{"compound": "regular Si-Si bond with added H and OH near the interface of SiO2 on Si(001) (model 3)", "system": "at a depth of 1.6 Å in the Si from interface 1", "method": "DFT (r2SCAN)", "remark": "one site in one model; its depth differs with its charge; this method missed its lab check", "Si–H interatomic distance, q = 0 [Å]": 1.487, "silicon–hydrogen harmonic stretching wavenumber, charge state 0 [cm^-1]": 2140, "anharmonic Si-H stretch wavenumber, charge state 0 [cm^-1]": 2055, "harmonic Si-D stretch wavenumber at charge state 0 [cm^-1]": 1540, "anharmonic Si-D stretch wavenumber at charge state 0 [cm^-1]": 1496}